Relaxed structures from a DFT study of an ordered monolayer of the sulfonic acid C8H18O3S (R-SO3H → RSO3* + H*, R = octyl, H* on a surface anion) on bare rutile GeO2(110)

They can include metastable forms, forms that only their symmetry keeps from distorting, and reference structures, such as a clean host or a free molecule. Many lattices were held, and may come from another functional. Learned potentials proposed many of the starting structures, and made any amorphous part.

A slab (8 C, 16 Ge, 18 H, 35 O and 1 S atoms), relaxed in rev-vdW-DF2 with the first 24 atoms held:
78
Lattice="4.6508 3.3609 0 -3.643 5.0413 0 0 0 42" pbc="T T F"
O 0.502 4.201 1
O 2.828 5.882 1
Ge -0.661 3.361 2.066
Ge 1.665 5.041 2.066
O 0.484 1.776 2.162
O 2.809 3.457 2.162
O -1.805 4.944 2.163
O 0.52 6.625 2.163
Ge 2.324 1.68 2.459
Ge 4.649 3.361 2.459
O 0.502 4.2 3.44
O 2.827 5.881 3.44
O 2.323 1.68 4.256
O 4.649 3.361 4.256
Ge 0.501 4.2 5.282
Ge 2.827 5.881 5.282
O 0.053 2.372 5.391
O 2.378 4.053 5.391
O -1.375 4.349 5.39
O 0.95 6.029 5.39
Ge 1.161 0.84 5.512
Ge 3.486 2.52 5.512
O 2.323 1.68 6.677
O 4.649 3.36 6.677
O 0.499 4.209 7.294
O 2.819 5.885 7.298
Ge -0.665 3.363 8.501
Ge 1.662 5.045 8.516
Ge -0.005 0.006 8.618
O 0.455 1.826 8.556
O 2.77 3.498 8.573
O -1.775 4.91 8.576
O 0.541 6.584 8.591
Ge 2.316 1.684 8.653
O -1.81 2.523 9.771
O 0.491 4.19 9.755
O -0.008 0.034 10.48
O 2.29 1.692 10.577
Ge 0.496 4.215 11.641
O 0.946 6.034 11.643
O 2.352 4.064 11.695
Ge 2.818 5.887 11.69
Ge 1.106 0.822 11.811
O 0.037 2.414 11.821
Ge 3.514 2.56 11.76
O -1.365 4.342 11.779
O 4.624 3.353 12.963
O 2.308 1.71 13.053
O 0.554 4.428 13.666
O 2.675 5.782 13.707
H -0.878 6.144 13.682
S 1.551 5.192 14.521
H 3.057 3.45 14.956
H 0.806 2.426 15.278
O 0.858 6.175 15.322
C 2.293 3.957 15.569
C 1.238 2.993 16.12
H 2.8 4.533 16.361
H 0.409 3.563 16.581
H -2.99 5.362 16.583
H -0.854 6.659 16.729
C 1.854 2.031 17.14
C 0.926 0.873 17.504
H -0.02 1.264 17.93
H 1.407 6.583 17.919
H 2.136 2.587 18.054
H -1.12 4.582 18.069
C -2.075 4.945 18.497
C 1.698 7.106 18.85
H 1.222 4.372 19.196
H -1.315 2.426 19.344
H 0.754 7.46 19.308
H -1.802 5.491 19.421
C 2.382 6.119 19.797
C 1.515 4.902 20.119
H 0.585 5.2 20.63
H -1.992 3.276 20.733
H 2.04 4.184 20.768

A slab (8 C, 16 Ge, 18 H, 35 O and 1 S atoms), relaxed in rev-vdW-DF2 with the first 24 atoms held:
78
Lattice="-5.9684 3.3609 0 -4.6508 -3.3609 0 0 0 42" pbc="T T F"
O -6.474 -0.84 1
O -4.149 0.84 1
Ge -5.311 0 2.066
Ge -2.986 1.681 2.066
O -4.167 -1.585 2.162
O -8.781 -0.097 2.163
O -1.841 0.096 2.162
O -6.456 1.584 2.163
Ge -2.327 -1.681 2.459
Ge -0.002 0 2.459
O -6.474 -0.841 3.44
O -4.149 0.84 3.44
O -2.328 -1.681 4.256
O -0.002 0 4.256
Ge -6.475 -0.841 5.282
Ge -4.149 0.84 5.282
O -4.598 -0.989 5.391
O -8.351 -0.693 5.39
O -2.272 0.692 5.391
O -6.026 0.988 5.39
Ge -3.49 -2.521 5.512
Ge -1.165 -0.841 5.512
O -2.328 -1.681 6.677
O -0.002 -0.001 6.677
O -6.471 -0.847 7.296
O -4.154 0.849 7.295
Ge -5.312 0.001 8.503
Ge -2.987 1.68 8.513
O -4.191 -1.539 8.574
O -8.745 -0.135 8.576
Ge -0.002 0 8.619
O -1.879 0.135 8.574
O -6.434 1.54 8.577
Ge -2.329 -1.68 8.658
O -6.46 -0.842 9.761
O -4.162 0.84 9.762
O -0.004 0.001 10.483
O -2.333 -1.68 10.581
Ge -6.464 -0.861 11.658
O -8.337 -0.692 11.68
O -2.285 0.687 11.676
Ge -4.149 0.855 11.669
Ge -3.539 -2.545 11.795
O -4.599 -0.957 11.791
O -6.016 0.955 11.785
Ge -7.093 2.536 11.786
O -0.014 -0.006 12.965
O -2.357 -1.657 13.054
O -6.602 -0.901 13.668
O -3.975 0.956 13.699
H -7.964 1.111 13.755
S -7.704 -1.527 14.504
H -1.466 0.195 14.95
O -8.398 -0.5 15.251
H -3.71 -0.817 15.551
C -2.197 0.715 15.594
H -6.296 -1.991 16.291
C -3.149 -0.241 16.308
H -7.569 1.643 16.62
H -3.887 0.332 16.898
H -9.8 0.577 17.047
C -2.378 -1.203 17.216
C -3.287 -2.255 17.851
H -1.845 -0.636 18.002
H -7.694 -0.366 18.052
H -5.253 1.833 18.401
H -4.047 -1.758 18.484
C -8.488 0.08 18.684
C -4.722 2.326 19.24
H -3.173 0.827 19.387
H -7.967 0.591 19.518
H -5.408 -0.332 19.791
H -5.511 2.766 19.881
C -3.95 1.273 20.037
C -4.849 0.171 20.597
H -3.406 1.767 20.863
H -4.269 -0.595 21.135
H -5.59 0.585 21.301

A slab (8 C, 16 Ge, 18 H, 35 O and 1 S atoms), relaxed in rev-vdW-DF2 with the first 24 atoms held:
78
Lattice="4.6508 3.3609 0 -3.643 5.0413 0 0 0 42" pbc="T T F"
O 0.502 4.201 1
O 2.828 5.882 1
Ge -0.661 3.361 2.066
Ge 1.665 5.041 2.066
O 0.484 1.776 2.162
O 2.809 3.457 2.162
O -1.805 4.944 2.163
O 0.52 6.625 2.163
Ge 2.324 1.68 2.459
Ge 4.649 3.361 2.459
O 0.502 4.2 3.44
O 2.827 5.881 3.44
O 2.323 1.68 4.256
O 4.649 3.361 4.256
Ge 0.501 4.2 5.282
Ge 2.827 5.881 5.282
O 0.053 2.372 5.391
O 2.378 4.053 5.391
O -1.375 4.349 5.39
O 0.95 6.029 5.39
Ge 1.161 0.84 5.512
Ge 3.486 2.52 5.512
O 2.323 1.68 6.677
O 4.649 3.36 6.677
O 0.503 4.204 7.297
O 2.823 5.879 7.291
Ge -0.662 3.361 8.499
Ge 1.663 5.041 8.514
Ge 2.321 1.677 8.618
O 0.449 1.816 8.563
O 2.782 3.501 8.579
O -1.783 4.898 8.565
O 0.555 6.588 8.582
Ge -0.002 0.003 8.655
O -1.812 2.525 9.752
O 0.487 4.195 9.767
O -1.332 6.704 10.48
O 0.004 0.019 10.578
Ge 2.831 5.865 11.64
O 2.374 4.059 11.661
Ge 0.5 4.205 11.68
O 0.969 6.03 11.669
O 0.032 2.387 11.797
Ge 3.443 2.492 11.761
O -1.373 4.314 11.795
Ge -2.441 5.908 11.814
O 2.336 1.693 12.963
O 4.614 3.38 13.05
O 0.607 4.344 13.664
O 2.705 5.732 13.694
H 1.342 7.824 13.744
S 1.554 5.172 14.499
H 2.997 3.424 15.02
O 0.893 6.238 15.226
H 0.753 2.463 15.305
C 2.249 3.97 15.615
C 1.192 3.006 16.158
H 2.755 4.554 16.401
H -3.024 5.35 16.583
H 0.374 3.565 16.65
H -0.899 6.64 16.67
C 1.832 2.012 17.132
C 0.905 0.856 17.503
H -0.035 1.247 17.941
H 1.402 6.557 17.894
H 2.155 2.54 18.049
H -1.132 4.567 18.049
C -2.087 4.922 18.483
C 1.692 7.076 18.828
H 1.227 4.336 19.166
H -1.317 2.4 19.315
H 0.746 7.423 19.289
H -1.815 5.461 19.411
C 2.38 6.087 19.771
C 1.517 4.867 20.089
H 0.586 5.161 20.601
H -1.995 3.243 20.708
H 2.045 4.15 20.738
